DFT results

Formula	System	Functional	Remark	Result
Ru substituting for Ti at the coincidence interface of C54 TiSi2(001) with Si-terminated 3C-SiC(111)	one solute atom per 0.59 nm², matched at 3:7 surface cells, rotated by 10.7°, SiC strained by 1.6% and 1%, with a the shortest axis and c the longest	DFT (r2SCAN)	not checked against measurements; an idealized interface, with no sites tried inside the SiC; includes a transfer of charge that parted faces wouldn't have	E$_{seg}$^surf for solute left on SiC after separation (reference: substitutional site in bulk TiSi$_2$, negative if bound) 1.61 eV
substitutional Cl on a Ti site at the C54 TiSi$_2$(001)/N-terminated wurtzite AlN(000$\bar{1}$) coincidence interface	one solute in every 0.79 nm², 4:9 surface cells coincident, 0.1° twist, AlN lattice strained by 2.5% and 1.9%, axes ordered from a (shortest) to c (longest)	DFT (r2SCAN)	not checked against measurements; an idealized interface, with no sites tried inside the AlN; may depend strongly on the coverage; the conductor would break within itself first; the fracture surfaces are metastable	energy to move a solute from a substitutional site in bulk TiSi$_2$ to the TiSi$_2$ fracture surface (negative if bound) -7.48 eV